Simulation summary

[r²SCAN+rVV10] otherwise hydrogen-covered silicon (001)-(2×1) surface, reaction H2O(g) → OH* + H* (dissociative adsorption) at the two atoms of one dimer (bare Si and bare Si), 2.36 nm² cell (remark: this method missed its lab check on barriers): activation barrier (from the adsorbed state) = 0.21 eV, transition-state energy (relative to the separated reactants) = -0.57 eV, reverse barrier = 2.24 eV
[RPBE//r²SCAN+rVV10] amorphous SiO2 with 4.1 OH per nm², etch step (*O)2SiF2 + HCl(g) → (*O)SiClF2 + *OH (HCl breaking the Si-O back bond; once the site has reacted with 1 HF), at a site where one Si atom starts bonded to F at 1.57, F at 1.57, O at 1.61, O at 1.61 Å, 1.45 nm² cell (remark: r2SCAN+rVV10 missed its lab check on barriers; one patch of a glass that a learned potential made; one site of one small amorphous model; the surface is metastable, as it has a lower form): activation barrier (from the adsorbed state) = 1.53 eV, transition-state energy (relative to the separated reactants) = 1.43 eV, reverse barrier = 1.38 eV
[HSE06-D3(BJ)//r²SCAN+rVV10] Si0.5Ge0.5(100)-(2×1), with one H on each dimer atom, reaction Si-H* + ZnEt2 → Si-ZnEt* + C2H6 (ligand exchange on a hydrogen-ended surface), 1.22 nm² cell (remark: not checked against measurements; one random arrangement of the alloy): activation barrier (from the adsorbed state) = 1.37 eV, transition-state energy (relative to the separated reactants) = 0.71 eV, reverse barrier (from the adsorbed products) = 2.23 eV, overall barrier (largest rise from any state to a later one, desorption included) = 1.37 eV
[HSE06-D3(BJ)//r²SCAN+rVV10] amorphous Si3N4 with 4.3 NH2 and 4.3 NH per nm², etch step (*N)2Si(OH)2 + H2O(g) → (*N)Si(OH)3 + *NH (H2O breaking the Si-N back bond; once the site has reacted with 1 H2O), at the Si that starts bonded to O at 1.63, O at 1.66, N at 1.75 and N at 1.79 Å, whose 1.75 Å bond breaks, 1.16 nm² cell (remark: r2SCAN+rVV10 missed its lab check on barriers; its edge-sharing tetrahedra may be unusually reactive; one patch of a glass that a learned potential made; one site of one small amorphous model; the surface is metastable, as it has a lower form): activation barrier (from the adsorbed state) = 1.87 eV, transition-state energy (relative to the separated reactants) = 1.30 eV, reverse barrier = 1.20 eV
[r²SCAN+rVV10] clean molybdenum (110) surface, reaction C4H7O* → C3H7* + CO* at a full inhibitor layer of butanoic acid (bound by nPrCOOH → C4H7O* + O* + ½ H2; 3.9 per nm²), 1.54 nm² cell (remark: this method missed its lab check on layers' densities and losses): activation barrier = 1.42 eV
[rev-vdW-DF2//r²SCAN+rVV10] amorphous InGaZnO4 with 6.9 OH groups per square nanometer, reaction O-ZnEt* + H2O → O-Zn(OH)* + C2H6 (co-reactant's ligand exchange; following O-H* + ZnEt2 → O-ZnEt* + C2H6; the grafted Zn is bonded to two O of the surface), 1.16 nm² cell (remark: r2SCAN+rVV10 missed its lab check on barriers; one patch of a glass that a learned potential made; the barrier may be largely the molecule's release from another site): activation barrier (from the adsorbed state) = 1.43 eV, transition-state energy (relative to the separated reactants) = 0.59 eV, reverse barrier (from the adsorbed products) = 1.01 eV
[RPBE//r²SCAN+rVV10] otherwise Cl-covered Ge(001)-2×1, reaction Ge2H6(g) → GeH3* + GeH3* (dissociative adsorption) at the two atoms of one dimer (bare Ge and bare Ge), 2.56 nm² cell (remark: r2SCAN+rVV10 missed its lab check on barriers; a lower path may exist): activation barrier (from the adsorbed state) = 1.13 eV, transition-state energy (relative to the separated reactants) = 1.04 eV, reverse barrier = 1.99 eV
[rev-vdW-DF2//r²SCAN+rVV10] hydroxylated alpha-Al2O3 (0001) surface with 15.3 bridging OH groups per square nanometre, reaction O-AlMe2* + O3 → O-AlMe(OOOMe)* (oxidant's insertion; following O-H* + AlMe3 → O-AlMe2* + CH4; the grafted Al is bonded to one O and one OH of the surface), 1.37 nm² cell (remark: not checked against measurements; a barrierless path may exist; a lower path may exist; a spin crossing wasn't calculated; its electronic state is in doubt; one determinant describes ozone poorly; the surface has already gained unpaired spins): activation barrier (from the adsorbed state) = 0.12 eV, overall barrier (largest rise from any state to a later one) = 0.19 eV
[r²SCAN on r²SCAN+rVV10 geometries] amorphous HfSiO4, reaction Si-O + H2O → Si-OH + H-O of one molecule with one Si-O bond, at one 1.68 Å bond picked for a low product, with the attacked Si bonded to 4 O, and the leaving O to 2 Si at an angle of 130° to the bond (remark: barely checked against measurements; a learned potential made the glass; other bonds change too; probably about 0.2 eV too low, to judge by coupled cluster on molecules; the search is unsure in glasses with a metal; includes the molecule's move from another atom, where it may react more easily): activation barrier (from the molecule's lowest state beside the bond) = 3.16 eV
[r²SCAN+rVV10] clean TiN(100), reaction [C2H6N]* + Ru(PhEt)(Et-chd) → [C2H6N]Ru(PhEt)* + Et-chd (Ru(PhEt)(Et-chd) = (1-ethyl-1,4-cyclohexadiene)(ethylbenzene)ruthenium) at a full inhibitor layer of bis(dimethylamino)dimethylsilane (bound by SiMe2(NMe2)2 → SiC4H12N* + C2H6N*; 1.1 per nm²), 1.78 nm² cell (remark: not checked against measurements; from a constrained structure, not a true saddle; its electronic state is in doubt): activation barrier (from the adsorbed state) = 3.04 eV
[ωB97M-V//r²SCAN+rVV10] hydroxylated (-111) surface of monoclinic HfO2, bearing 2.3 terminal and 2.3 bridging OH groups per square nanometre, reaction (O)2Hf(NMe2)2* + H2O → (O)2Hf(NMe2)(OH)* + HNMe2 (co-reactant's ligand exchange; following O-H* + Hf(NMe2)4 → O-Hf(NMe2)3* + HNMe2 and then O-H* + O-Hf(NMe2)3* → (O)2Hf(NMe2)2* + HNMe2; the grafted Hf is bonded to four O of the surface), 1.31 nm² cell (remark: r2SCAN+rVV10 missed its lab check on barriers; the barrier may be largely the molecule's release from another site): activation barrier (from the adsorbed state) = 0.94 eV, transition-state energy (relative to the separated reactants) = -0.60 eV, reverse barrier (from the adsorbed products) = 1.19 eV, overall barrier (largest rise from any state to a later one, desorption included) = 1.30 eV
[RPBE//r²SCAN+rVV10] bare GaN(10-10), reaction Hf(NMe2)4 → Hf(NMe2)3* + NMe2* (dissociative adsorption), 0.99 nm² cell (remark: r2SCAN+rVV10 missed its lab check on barriers; a higher saddle may lie on the way; crowded by its periodic images; other bonds change too): activation barrier (from the adsorbed state) = 0.88 eV, transition-state energy (relative to the separated reactants) = -0.49 eV, reverse barrier = 0.29 eV
[r²SCAN+rVV10] hydroxylated m-ZrO2(-111) with 4.5 bridging OH/nm², reaction OH* + aniline → NHPh* + H2O, 1.33 nm² cell (remark: this method missed its lab check on barriers; includes a rearrangement of the surface): activation barrier (from the adsorbed state) = 0.44 eV
[optB88-vdW//r²SCAN+rVV10] AlN(0001), with NH2 on three in four of the top Al atoms and NH3 on the rest, reaction NH2* + BuPO3H2 → O2P(OH)Bu* + NH3 (BuPO3H2 = butylphosphonic acid), 1.00 nm² cell (remark: r2SCAN+rVV10 missed its lab check on barriers; a higher saddle may lie on the way; the polar slab has an unscreened field): activation barrier (from the adsorbed state) = 3.05 eV, transition-state energy (relative to the separated reactants) = 1.99 eV
[rev-vdW-DF2//r²SCAN+rVV10] amorphous TiO2 surface bearing 4.1 OH groups per nm², reaction MoOF4 → MoOF3* + F*, 1.46 nm² cell (remark: r2SCAN+rVV10 missed its lab check on barriers; a lower path may exist; one patch of a glass that a learned potential made): activation barrier (from the adsorbed state) = 0.61 eV, transition-state energy (relative to the separated reactants) = -0.51 eV
[rev-vdW-DF2//r²SCAN+rVV10] clean tungsten (110) surface, reaction pyrrole → C4H4N* + H* (by C-H scission), 1.13 nm² cell (remark: r2SCAN+rVV10 missed its lab check on barriers): activation barrier (from the adsorbed state) = 0.87 eV, transition-state energy (relative to the separated reactants) = -1.50 eV